compound; case; theory; remark; result
amorphous Ga-Zn oxide (Ga:Zn = 2:1); "O atom (bonded to 2 Ga and 2 Zn; to 2 Ga and 1 Zn without the defect; 3.00 Å from the defect) at interstitial H (charge -1; as H on metal; nearest metals Ga at 1.6 Å, Ga at 2.7 Å, Zn at 2.8 Å, Zn at 3.0 Å and Ga at 3.0 Å)"; r2SCAN meta-GGA; "not checked against measurements; a learned potential made the glass; usually not the lowest form at this charge; includes a lasting rearrangement of the glass; without the cell's charged background, about 0.2 eV higher per unit of positive charge; with the core hole its sign may differ"; "O 1s XPS binding energy shift (initial-state approximation) referenced to the mean of all O sites in the defect-free film 0.25 eV; initial-state oxygen 1s core-electron binding energy minus that of the same atom without the defect 0.29 eV"
a-GaZnO (Ga:Zn = 1:5); "O atom (bonded to 2 Ga and 2 Zn; to 2 Ga and 1 Zn without the defect; 3.94 Å from the defect) at an O vacancy with one H 2.8 Å away (charge -1; as H on metal; the missing O was bonded to 1 Ga and 2 Zn; the metals nearest to the vacant site are Zn at 1.5 Å, Ga at 1.6 Å, Zn at 1.9 Å, Zn at 3.2 Å and Zn at 3.5 Å)"; r2SCAN meta-GGA; "not checked against measurements; a learned potential made the glass; metals trap two of the electrons, and in HSE06 such forms are almost never as stable as charge +1; without the cell's charged background, about 0.2 eV higher per unit of positive charge; with the core hole its sign may differ"; "O 1s XPS binding energy shift (initial-state approximation) referenced to the mean of all O sites in the defect-free film 0.20 eV; initial-state oxygen 1s core-electron binding energy minus that of the same atom without the defect 0.38 eV"
a-InZnO (In:Zn = 1:5); "O atom (bonded to 1 In and 2 Zn; 1.84 Å from the defect) at interstitial H (charge +1; as a hydroxyl; nearest metals Zn at 2.4 Å, Zn at 2.6 Å, Zn at 2.6 Å, Zn at 2.8 Å and Zn at 2.9 Å)"; r2SCAN meta-GGA; "not checked against measurements; a learned potential made the glass; includes a lasting rearrangement of the glass; without the cell's charged background, about 0.2 eV higher per unit of positive charge; with the core hole its sign may differ"; "O 1s XPS binding energy shift (initial-state approximation) referenced to the mean of all O sites in the defect-free film -0.28 eV; initial-state oxygen 1s core-electron binding energy minus that of the same atom without the defect 0.00 eV"
a-InGaO (In:Ga = 2:1); "O atom (bonded to 2 In and 1 Ga; to 3 In and 1 Ga without the defect; 3.57 Å from the defect) at an O vacancy (charge +2; the missing O was bonded to 2 In and 1 Ga; nearest metals Ga at 2.0 Å, In at 2.3 Å, In at 2.6 Å, Ga at 2.9 Å and Ga at 3.7 Å)"; r2SCAN meta-GGA; "not checked against measurements; a learned potential made the glass; without the cell's charged background, about 0.2 eV higher per unit of positive charge; with the core hole its sign may differ"; "O 1s XPS binding energy shift (initial-state approximation) referenced to the mean of all O sites in the defect-free film -0.36 eV; initial-state oxygen 1s core-electron binding energy minus that of the same atom without the defect -0.30 eV"
a-InGaZnO (In:Ga:Zn = 3:1:1); "O vacancy holding one H (charge -1; with two electrons trapped on metals)"; r2SCAN meta-GGA; "not checked against measurements; a learned potential made the glass; without the cell's charged background, about 0.2 eV higher per unit of positive charge; with the core hole its sign may differ; most sites may ionize in a larger cell; some sites aren't minima in HSE06; some sites include a lasting rearrangement of the glass; most sites are probably less stable than at charge +1"; "initial-state O 1s binding energy shift (averaged over O atoms within 4 Å of the defect, relative to the same atoms in the defect-free structure, mean of 30 sites) -0.06 eV; O 1s core-level shift ΔEB in the initial-state approximation, averaged over all O within 4 Å of the defect and referenced to those atoms without the defect (lowest value among 30 sites) -0.20 eV; initial-state O 1s binding energy shift (averaged over O atoms within 4 Å of the defect, relative to the same atoms in the defect-free structure, maximum of 30 sites) 0.07 eV"
a-InZnO (In:Zn = 5:1); "O atom (bonded to 3 In and 1 Zn; 3.69 Å from the defect) at an O vacancy (charge +2; the missing O was bonded to 4 In; nearest metals In at 2.4 Å, In at 2.4 Å, In at 2.5 Å, In at 2.6 Å and Zn at 3.7 Å)"; r2SCAN meta-GGA; "not checked against measurements; a learned potential made the glass; without the cell's charged background, about 0.2 eV higher per unit of positive charge; with the core hole its sign may differ"; "O 1s XPS binding energy shift (initial-state approximation) referenced to the mean of all O sites in the defect-free film -0.04 eV; initial-state oxygen 1s core-electron binding energy minus that of the same atom without the defect 0.12 eV"
amorphous In-Zn oxide (In:Zn = 1:2); "O atom (bonded to 1 In and 3 Zn; 3.70 Å from the defect) at interstitial H (charge +1; as a hydroxyl; nearest metals Zn at 2.2 Å, In at 2.5 Å, In at 2.7 Å, Zn at 2.8 Å and Zn at 2.9 Å)"; r2SCAN meta-GGA; "not checked against measurements; a learned potential made the glass; without the cell's charged background, about 0.2 eV higher per unit of positive charge; with the core hole its sign may differ"; "O 1s XPS binding energy shift (initial-state approximation) referenced to the mean of all O sites in the defect-free film 0.06 eV; initial-state oxygen 1s core-electron binding energy minus that of the same atom without the defect -0.04 eV"
a-InGaZnO (In:Ga:Zn = 2:1:1); "O atom (neighbours Ga at 1.79 Å (which has 4 O), Ga at 1.89 Å (5 O), In at 2.13 Å (6 O); 3.44 Å from the defect) at an O vacancy holding two H (charge 0; as two H on metals; the missing O was bonded to 1 In, 2 Ga and 1 Zn; nearest metals Ga at 1.7 Å, Zn at 1.8 Å, In at 2.2 Å, Ga at 3.1 Å and In at 3.7 Å)"; r2SCAN meta-GGA; "not checked against measurements; a learned potential made the glass; with the core hole its sign may differ"; "O 1s XPS binding energy shift (initial-state approximation) referenced to the mean of all O sites in the defect-free film -0.61 eV; initial-state oxygen 1s core-electron binding energy minus that of the same atom without the defect -1.03 eV"
a-GaZnO (Ga:Zn = 1:1); "O atom (bonded to 2 Ga and 1 Zn; 2.28 Å from the defect) at an O vacancy (charge +2; the missing O was bonded to 1 Ga and 2 Zn; nearest metals Zn at 1.9 Å, Ga at 2.4 Å, Zn at 2.4 Å, Ga at 2.7 Å and Zn at 2.8 Å)"; r2SCAN meta-GGA; "not checked against measurements; a learned potential made the glass; without the cell's charged background, about 0.2 eV higher per unit of positive charge; with the core hole its sign may differ"; "O 1s XPS binding energy shift (initial-state approximation) referenced to the mean of all O sites in the defect-free film -0.28 eV; initial-state oxygen 1s core-electron binding energy minus that of the same atom without the defect 0.24 eV"
a-InGaZnO4 at a low density of 5.24 g/cm³; "O atom (bonded to 2 Ga and 1 Zn; 3.17 Å from the defect) at interstitial H (charge +1; as a hydroxyl; nearest metals Ga at 2.4 Å, In at 2.6 Å, Zn at 2.7 Å, Ga at 2.9 Å and Zn at 3.4 Å)"; r2SCAN meta-GGA; "not checked against measurements; a learned potential made the glass; without the cell's charged background, about 0.2 eV higher per unit of positive charge; with the core hole its sign may differ"; "O 1s XPS binding energy shift (initial-state approximation) referenced to the mean of all O sites in the defect-free film 0.26 eV; initial-state oxygen 1s core-electron binding energy minus that of the same atom without the defect 0.21 eV"
a-InGaZnO (In:Ga:Zn = 2:3:1); "O atom (bonded to 3 Ga; 3.42 Å from the defect) at interstitial H (charge -1; as a hydroxyl; nearest metals Zn at 2.4 Å, In at 2.5 Å, In at 2.5 Å, Ga at 2.7 Å and Ga at 2.7 Å)"; r2SCAN meta-GGA; "not checked against measurements; a learned potential made the glass; metals trap two of the electrons, and in HSE06 such forms are almost never as stable as charge +1; without the cell's charged background, about 0.2 eV higher per unit of positive charge; with the core hole its sign may differ"; "O 1s XPS binding energy shift (initial-state approximation) referenced to the mean of all O sites in the defect-free film 0.41 eV; initial-state oxygen 1s core-electron binding energy minus that of the same atom without the defect -0.26 eV"
a-InGaZnO (In:Ga:Zn = 4:1:1); "O atom (bonded to 3 In; 3.09 Å from the defect) at an O vacancy with one H 2.9 Å away (charge -1; as H on metal; the missing O was bonded to 3 In and 1 Zn; the metals nearest to the vacant site are In at 1.9 Å, In at 2.1 Å, Zn at 2.2 Å, In at 2.2 Å and In at 3.6 Å)"; r2SCAN meta-GGA; "not checked against measurements; a learned potential made the glass; it may ionize in a larger cell; metals trap two of the electrons, and in HSE06 such forms are almost never as stable as charge +1; without the cell's charged background, about 0.2 eV higher per unit of positive charge; with the core hole its sign may differ"; "O 1s XPS binding energy shift (initial-state approximation) referenced to the mean of all O sites in the defect-free film -0.28 eV; initial-state oxygen 1s core-electron binding energy minus that of the same atom without the defect 0.13 eV"
a-InZnO (In:Zn = 1:1); "O atom (bonded to 2 In and 1 Zn; 1.80 Å from the defect) at an O vacancy with one H 4.2 Å away (charge +1; as H on metal; the missing O was bonded to 3 In and 1 Zn; the metals nearest to the vacant site are In at 2.0 Å, In at 2.3 Å, In at 2.5 Å, Zn at 2.6 Å and Zn at 2.6 Å)"; r2SCAN meta-GGA; "not checked against measurements; a learned potential made the glass; without the cell's charged background, about 0.2 eV higher per unit of positive charge; with the core hole its sign may differ"; "O 1s XPS binding energy shift (initial-state approximation) referenced to the mean of all O sites in the defect-free film -0.39 eV; initial-state oxygen 1s core-electron binding energy minus that of the same atom without the defect -0.35 eV"
a-InZnO (In:Zn = 2:1); "O atom (of a hydroxyl; neighbours Zn at 2.05 Å (which has 5 O), In at 2.20 Å (6 O); H at 0.969 Å; 0.97 Å from the defect) at interstitial H (charge +1; as a hydroxyl; nearest metals Zn at 2.4 Å, In at 2.6 Å, In at 2.8 Å, In at 2.8 Å and In at 3.4 Å)"; r2SCAN meta-GGA; "not checked against measurements; a learned potential made the glass; includes a lasting rearrangement of the glass; without the cell's charged background, about 0.2 eV higher per unit of positive charge; with the core hole its sign may differ"; "O 1s XPS binding energy shift (initial-state approximation) referenced to the mean of all O sites in the defect-free film 0.62 eV; initial-state oxygen 1s core-electron binding energy minus that of the same atom without the defect 0.73 eV"
amorphous In-Ga oxide (In:Ga = 3:1); "O atom (bonded to 1 In and 2 Ga; 3.66 Å from the defect) at interstitial H (charge +1; as a hydroxyl; nearest metals Ga at 2.2 Å, In at 2.6 Å, In at 2.6 Å, In at 2.7 Å and In at 2.7 Å)"; r2SCAN meta-GGA; "not checked against measurements; a learned potential made the glass; without the cell's charged background, about 0.2 eV higher per unit of positive charge; with the core hole its sign may differ"; "O 1s XPS binding energy shift (initial-state approximation) referenced to the mean of all O sites in the defect-free film 0.58 eV; initial-state oxygen 1s core-electron binding energy minus that of the same atom without the defect 0.15 eV"
a-GaZnO (Ga:Zn = 5:1); "O atom (bonded to 2 Ga and 1 Zn; 3.53 Å from the defect) at interstitial H (charge +1; as a hydroxyl; nearest metals Ga at 2.5 Å, Ga at 2.5 Å, Ga at 2.8 Å, Zn at 3.1 Å and Zn at 3.3 Å)"; r2SCAN meta-GGA; "not checked against measurements; a learned potential made the glass; without the cell's charged background, about 0.2 eV higher per unit of positive charge; with the core hole its sign may differ"; "O 1s XPS binding energy shift (initial-state approximation) referenced to the mean of all O sites in the defect-free film 0.00 eV; initial-state oxygen 1s core-electron binding energy minus that of the same atom without the defect 0.43 eV"
a-InGaO (In:Ga = 1:1); "O atom (bonded to 1 In and 2 Ga; 3.74 Å from the defect) at interstitial H (charge +1; as a hydroxyl; nearest metals In at 2.6 Å, In at 2.6 Å, In at 3.0 Å, In at 3.4 Å and In at 3.4 Å)"; r2SCAN meta-GGA; "not checked against measurements; a learned potential made the glass; without the cell's charged background, about 0.2 eV higher per unit of positive charge; with the core hole its sign may differ"; "O 1s XPS binding energy shift (initial-state approximation) referenced to the mean of all O sites in the defect-free film -0.49 eV; initial-state oxygen 1s core-electron binding energy minus that of the same atom without the defect -0.01 eV"
a-InGaZnO (In:Ga:Zn = 1:1:4); "O atom (bonded to 2 In and 1 Zn; 2.96 Å from the defect) at an O vacancy with one H 3.6 Å away (charge -1; as H on metal; the missing O was bonded to 2 In and 2 Zn; the metals nearest to the vacant site are In at 1.8 Å, In at 2.1 Å, Zn at 2.3 Å, Zn at 2.4 Å and In at 3.5 Å)"; r2SCAN meta-GGA; "not checked against measurements; a learned potential made the glass; it may ionize in a larger cell; metals trap two of the electrons, and in HSE06 such forms are almost never as stable as charge +1; without the cell's charged background, about 0.2 eV higher per unit of positive charge; with the core hole its sign may differ"; "O 1s XPS binding energy shift (initial-state approximation) referenced to the mean of all O sites in the defect-free film -0.52 eV; initial-state oxygen 1s core-electron binding energy minus that of the same atom without the defect -0.28 eV"
a-InGaZnO (In:Ga:Zn = 1:1:2); "O atom (bonded to 2 In and 2 Zn; 3.50 Å from the defect) at an O vacancy (charge +2; the missing O was bonded to 1 Ga and 3 Zn; nearest metals Zn at 1.7 Å, Zn at 2.4 Å, Ga at 2.4 Å, Zn at 3.0 Å and Ga at 3.3 Å)"; r2SCAN meta-GGA; "not checked against measurements; a learned potential made the glass; includes a lasting rearrangement of the glass; without the cell's charged background, about 0.2 eV higher per unit of positive charge; with the core hole its sign may differ"; "O 1s XPS binding energy shift (initial-state approximation) referenced to the mean of all O sites in the defect-free film 0.06 eV; initial-state oxygen 1s core-electron binding energy minus that of the same atom without the defect 0.10 eV"
a-InGaZnO (In:Ga:Zn = 10:1:1); "O atom (bonded to 3 In and 1 Zn; 3.40 Å from the defect) at an O vacancy holding one H (charge +1; as H on metal; the missing O was bonded to 3 In and 1 Zn; nearest metals In at 2.2 Å, In at 2.3 Å, Zn at 2.7 Å, In at 2.7 Å and Zn at 3.6 Å)"; r2SCAN meta-GGA; "not checked against measurements; a learned potential made the glass; without the cell's charged background, about 0.2 eV higher per unit of positive charge; with the core hole its sign may differ"; "O 1s XPS binding energy shift (initial-state approximation) referenced to the mean of all O sites in the defect-free film 0.69 eV; initial-state oxygen 1s core-electron binding energy minus that of the same atom without the defect 0.19 eV"
a-InGaZnO (In:Ga:Zn = 1:2:1); "O atom (bonded to 2 Ga and 1 Zn; 3.86 Å from the defect) at interstitial H (charge -1; as a hydroxyl; nearest metals Ga at 2.4 Å, Ga at 2.4 Å, In at 2.8 Å, Ga at 2.9 Å and Ga at 3.0 Å)"; r2SCAN meta-GGA; "not checked against measurements; a learned potential made the glass; it may ionize in a larger cell; metals trap two of the electrons, and in HSE06 such forms are almost never as stable as charge +1; includes a lasting rearrangement of the glass; without the cell's charged background, about 0.2 eV higher per unit of positive charge; with the core hole its sign may differ"; "O 1s XPS binding energy shift (initial-state approximation) referenced to the mean of all O sites in the defect-free film 0.32 eV; initial-state oxygen 1s core-electron binding energy minus that of the same atom without the defect 0.24 eV"
a-GaZnO (Ga:Zn = 1:2); "O atom (bonded to 1 Ga and 3 Zn; 3.18 Å from the defect) at an O vacancy (charge 0; the missing O was bonded to 1 Ga and 3 Zn; nearest metals Zn at 1.6 Å, Zn at 1.7 Å, Ga at 1.8 Å, Zn at 2.3 Å and Zn at 3.5 Å)"; r2SCAN meta-GGA; "not checked against measurements; a learned potential made the glass; with the core hole its sign may differ"; "O 1s XPS binding energy shift (initial-state approximation) referenced to the mean of all O sites in the defect-free film 0.25 eV; initial-state oxygen 1s core-electron binding energy minus that of the same atom without the defect -0.01 eV"
amorphous In-Ga-Zn oxide (In:Ga:Zn = 3:2:1); "O atom (bonded to 1 In, 1 Ga and 1 Zn; 2.54 Å from the defect) at an O vacancy with one H 2.0 Å away (charge -1; as H on metal; the missing O was bonded to 3 In and 1 Ga; the metals nearest to the vacant site are Ga at 1.8 Å, In at 1.8 Å, In at 2.2 Å, In at 2.4 Å and Ga at 3.8 Å)"; r2SCAN meta-GGA; "not checked against measurements; a learned potential made the glass; it may ionize in a larger cell; metals trap two of the electrons, and in HSE06 such forms are almost never as stable as charge +1; without the cell's charged background, about 0.2 eV higher per unit of positive charge; with the core hole its sign may differ"; "O 1s XPS binding energy shift (initial-state approximation) referenced to the mean of all O sites in the defect-free film -0.23 eV; initial-state oxygen 1s core-electron binding energy minus that of the same atom without the defect -0.28 eV"
a-InGaZnO (In:Ga:Zn = 1:3:6); "O atom (bonded to 4 Zn; 3.50 Å from the defect) at interstitial H (charge +1; as a hydroxyl; nearest metals Ga at 2.4 Å, Ga at 2.5 Å, Zn at 2.8 Å, In at 3.4 Å and Zn at 3.5 Å)"; r2SCAN meta-GGA; "not checked against measurements; a learned potential made the glass; without the cell's charged background, about 0.2 eV higher per unit of positive charge; with the core hole its sign may differ"; "O 1s XPS binding energy shift (initial-state approximation) referenced to the mean of all O sites in the defect-free film -0.32 eV; initial-state oxygen 1s core-electron binding energy minus that of the same atom without the defect 0.13 eV"
a-InGaZnO (In:Ga:Zn = 1:3:2); "O atom (bonded to 1 In and 2 Zn; 2.68 Å from the defect) at interstitial H (charge -1; as H on metal; nearest metals Zn at 1.8 Å, In at 2.0 Å, Zn at 2.6 Å, Ga at 2.8 Å and Ga at 2.9 Å)"; r2SCAN meta-GGA; "not checked against measurements; a learned potential made the glass; usually not the lowest form at this charge; without the cell's charged background, about 0.2 eV higher per unit of positive charge; with the core hole its sign may differ"; "O 1s XPS binding energy shift (initial-state approximation) referenced to the mean of all O sites in the defect-free film -0.28 eV; initial-state oxygen 1s core-electron binding energy minus that of the same atom without the defect -0.37 eV"
a-InGaZnO (In:Ga:Zn = 1:4:1); "O atom (bonded to 3 Ga; to 3 Ga and 1 Zn without the defect; 2.86 Å from the defect) at interstitial H (charge -1; as a hydroxyl; nearest metals Ga at 2.4 Å, Zn at 2.5 Å, Ga at 2.8 Å, In at 2.8 Å and Zn at 3.0 Å)"; r2SCAN meta-GGA; "not checked against measurements; a learned potential made the glass; metals trap two of the electrons, and in HSE06 such forms are almost never as stable as charge +1; without the cell's charged background, about 0.2 eV higher per unit of positive charge; with the core hole its sign may differ"; "O 1s XPS binding energy shift (initial-state approximation) referenced to the mean of all O sites in the defect-free film 0.02 eV; initial-state oxygen 1s core-electron binding energy minus that of the same atom without the defect -0.34 eV"
amorphous Ga2O3; "O atom (neighbours Ga at 1.82 Å (which has 4 O), Ga at 1.94 Å (5 O), Ga at 1.98 Å (6 O); 2.28 Å from the defect) at an O vacancy (charge +2; the missing O was bonded to 3 Ga; nearest metals Ga at 2.1 Å, Ga at 2.1 Å, Ga at 2.2 Å, Ga at 3.1 Å and Ga at 3.1 Å)"; r2SCAN meta-GGA; "not checked against measurements; a learned potential made the glass; without the cell's charged background, about 0.2 eV higher per unit of positive charge; with the core hole its sign may differ"; "O 1s XPS binding energy shift (initial-state approximation) referenced to the mean of all O sites in the defect-free film 0.91 eV; initial-state oxygen 1s core-electron binding energy minus that of the same atom without the defect 0.88 eV"
a-InGaO (In:Ga = 1:5); "O atom (neighbours Ga at 1.88 Å (which has 4 O), Ga at 1.90 Å (4 O), Ga at 1.93 Å (4 O); 3.81 Å from the defect) at an O vacancy (charge +2; the missing O was bonded to 3 Ga; nearest metals Ga at 1.7 Å, Ga at 2.1 Å, Ga at 2.2 Å, Ga at 2.5 Å and Ga at 3.3 Å)"; r2SCAN meta-GGA; "not checked against measurements; a learned potential made the glass; without the cell's charged background, about 0.2 eV higher per unit of positive charge; with the core hole its sign may differ"; "O 1s XPS binding energy shift (initial-state approximation) referenced to the mean of all O sites in the defect-free film 0.76 eV; initial-state oxygen 1s core-electron binding energy minus that of the same atom without the defect 1.02 eV"
a-InGaO (In:Ga = 1:2); "O atom (bonded to 1 In and 3 Ga; 2.89 Å from the defect) at an O vacancy (charge 0; the missing O was bonded to 3 Ga; nearest metals Ga at 1.5 Å, Ga at 1.5 Å, Ga at 2.4 Å, Ga at 3.0 Å and Ga at 3.0 Å)"; r2SCAN meta-GGA; "not checked against measurements; a learned potential made the glass; with the core hole its sign may differ"; "O 1s XPS binding energy shift (initial-state approximation) referenced to the mean of all O sites in the defect-free film 0.71 eV; initial-state oxygen 1s core-electron binding energy minus that of the same atom without the defect -0.04 eV"
a-InGaZnO (In:Ga:Zn = 2:1:3); "O atom (neighbours Ga at 1.93 Å (which has 4 O), In at 2.08 Å (5 O), In at 2.23 Å (6 O); 1.95 Å from the defect) at an O vacancy (charge +2; the missing O was bonded to 3 In and 1 Zn; nearest metals In at 2.1 Å, In at 2.4 Å, In at 2.7 Å, Zn at 2.8 Å and Zn at 3.4 Å)"; r2SCAN meta-GGA; "not checked against measurements; a learned potential made the glass; includes a lasting rearrangement of the glass; without the cell's charged background, about 0.2 eV higher per unit of positive charge; with the core hole its sign may differ"; "O 1s XPS binding energy shift (initial-state approximation) referenced to the mean of all O sites in the defect-free film 0.55 eV; initial-state oxygen 1s core-electron binding energy minus that of the same atom without the defect 0.61 eV"
a-InZnO (In:Zn = 1:3); "O atom (bonded to 1 In and 3 Zn; 3.37 Å from the defect) at an O vacancy (charge +2; the missing O was bonded to 4 Zn; nearest metals Zn at 2.2 Å, Zn at 2.4 Å, Zn at 2.5 Å, Zn at 2.8 Å and Zn at 3.5 Å)"; r2SCAN meta-GGA; "not checked against measurements; a learned potential made the glass; without the cell's charged background, about 0.2 eV higher per unit of positive charge; with the core hole its sign may differ"; "O 1s XPS binding energy shift (initial-state approximation) referenced to the mean of all O sites in the defect-free film 0.18 eV; initial-state oxygen 1s core-electron binding energy minus that of the same atom without the defect 0.31 eV"
a-InGaZnO (In:Ga:Zn = 4:2:3); "O atom (bonded to 2 In and 1 Zn; 3.16 Å from the defect) at an O vacancy (charge +2; the missing O was bonded to 1 In, 1 Ga and 1 Zn; nearest metals In at 2.3 Å, Zn at 2.7 Å, Zn at 2.7 Å, Ga at 3.2 Å and Ga at 3.4 Å)"; r2SCAN meta-GGA; "not checked against measurements; a learned potential made the glass; includes a lasting rearrangement of the glass; without the cell's charged background, about 0.2 eV higher per unit of positive charge; with the core hole its sign may differ"; "O 1s XPS binding energy shift (initial-state approximation) referenced to the mean of all O sites in the defect-free film -0.35 eV; initial-state oxygen 1s core-electron binding energy minus that of the same atom without the defect -0.18 eV"